DFT results

- monoclinic Nb6C5: r2SCAN density of states within about 0.4 eV of the Fermi energy 0.339 states/eV per atom
- NiPt3La2Si4 in C222, #21: r2SCAN cell parameter a 6.007 angstrom, lattice parameter b 6.032 angstrom, c-axis lattice parameter 9.857 angstrom
- Ag6SiSO8 in I41/amd, #141, Hg replacing Ag (HgAg) (5-fold site), 1 in 12: HSE06 (remark: doubtful: it includes the strain energy of another functional's geometry) substitution energy E_sub 0.5 eV
- InHf2B2(110) slab in Cmmm, #65, 12.1 Å film: PBEsol workfunction 3.7 eV
- ZnNi4O5 in C2/m, #12, neutral antisite Zn on the Ni sublattice (ZnNi) (site 1 of 2), 30-atom cell: HSE12s (remark: not the ground state) computed maximum gap around the Fermi energy 3.871 eV, computed energy gap between occupied and unoccupied states 3.871 eV, total magnetization of the cell 22 Bohr magnetons, max. atomic spin moment ms 1.803 Bohr magnetons
- Mg3Zn4O7 in C2/m, neutral Zn-on-Mg antisite (site 1 of 2), 28-atom cell: PBEsol computed maximum gap around the Fermi energy 1.833 eV, computed energy gap between occupied and unoccupied states 1.833 eV
- InCeLaGe2 in Cmmm, #65: PBEsol mean interatomic distance between cerium and its 15 nearest neighbouring atoms 3.457 angstrom
- gamma′-Co3Ta, Si replacing Co (SiCo), 1 in 24: LDA density of states within about 0.4 eV of the Fermi energy 1.008 states/eV per atom
- PtCo3(100) slab in I4/mmm, #139, 3.6 Å film: r²SCAN+SOC magnetization M 1.6 μ_B/atom
- GaIn3Se2S2 in Cm, #8, Bi replacing Se (BiSe) (next to 1 Ga and 2 In), 1 in 6: TASK total magnetization of the cell 1 Bohr magnetons, max. atomic spin moment ms 0.357 Bohr magnetons
- ordered Ba0.75Sr0.25, slab model of the (001) surface, about 14 Å thick ({110} on the underlying cubic axes): HSE06 (remark: doubtful: this k-mesh is coarse for a metal) workfunction 2.4 eV
- ordered ZnS0.5Te0.5(11-20) slab in R3m, #160, 4.0 Å film: HSE06@PBE computed minimum direct energy gap 3.606 eV
- Al2FeMn(110) slab in Cmcm, #63, 12.2 Å film: r2SCAN (remark: doubtful) density of states within about 0.2 eV of the Fermi energy 0.494 states/eV per atom, near-EF spin polarization -27.43 %, max. atomic spin moment ms 3.361 Bohr magnetons
- InY4Se3 in I4/mmm, #139: PET-OMat-S (machine-learned potential) (remark: without LO-TO splitting) highest optical phonon frequency at Γ 196 cm-1
- CaIrPtSi2 in P4/nmm, (100) surface, 8.2 Å film: HSE06 (remark: doubtful: it includes the strain energy of another functional's geometry) γ_surf 1.6 J m⁻²
- Ni3MnSr2Ge4 in C222, #21, Ag replacing Ni (AgNi) (5-fold site), 1 in 9: PBEsol (remark: doubtful: it relaxed to a cell whose proportions differ from the given one's by over 8%) substitution energy E_sub 0.7 eV
- Ga3FeMg2 in P63/mmc, #194, neutral antisite Mg on the Ga sublattice (MgGa), 36-atom cell: r2SCAN density of states within about 0.4 eV of the Fermi energy 0.384 states/eV per atom, near-EF spin polarization -31.11 %, total magnetization of the cell 11.83 Bohr magnetons, max. atomic spin moment ms 2.288 Bohr magnetons
- Ga2In6As5Sb3 in Cm, #8, neutral Sb monovacancy (VSb) (site 1 of 3), 32-atom cell: LDA (remark: doubtful) total magnetization of the cell 0.316 Bohr magnetons, max. atomic spin moment ms 0.094 Bohr magnetons
- Al5Cu5Ag2 in P3m1, #156, neutral Ag monovacancy (VAg) (next to 9 Ag and 3 Al), 48-atom cell, from the pure elements: MACE-MPA-0 (machine-learned potential) defect formation energy 0.4 eV
- CoRh2Ir8(001) slab in C2/m, #12, 11.6 Å film: PBEsol γ_surf 3.3 J m⁻²
- Ti3ZrMg4O12 in P-1, #2: rigid-ion Morse (force field) elastic Debye temperature θD 749.3 K
- ordered In0.75Ga0.25P in R3m, #160, Pb replacing In (PbIn) (site 2 of 6), 1 in 18: r2SCAN (remark: doubtful) total magnetization of the cell 0.262 Bohr magnetons, max. atomic spin moment ms 0.042 Bohr magnetons
- Ba3FeSb2O6 in P-3m1, (10-10) surface, 10.0 Å film: r2SCAN (remark: not the ground state; doubtful) near-EF spin polarization -69.18 %
- NbFr2SeBr5 in I4mm, #107, neutral Fr monovacancy (VFr), 36-atom cell: r2SCAN mean outward relaxation of the nearest neighbours around the defect 0.008 angstrom, largest displacement of a host atom 0.073 angstrom